Computed values

α-cristobalite SiO2(101) with 4.9 Q3 silanols (single Si-OH) per nm², reaction O-Fe(C5H5)* + H2 → O-FeH* + CpH (co-reactant's ligand exchange; following O-H* + FeCp2 → O-Fe(C5H5)* + CpH; the grafted Fe is bonded to one O and one OH of the surface), 1.63 nm² cell
functional: RPBE//r²SCAN+rVV10
remark: r2SCAN+rVV10 missed its lab check on barriers
barrier height referenced to the adsorbed state: 0.91 eV
apparent activation energy (TS relative to the separated reactants): 1.10 eV
activation energy of the reverse reaction starting from the adsorbed products: 0.74 eV
energetic span of the reaction path, desorption included (largest rise from any state to a later one): 1.10 eV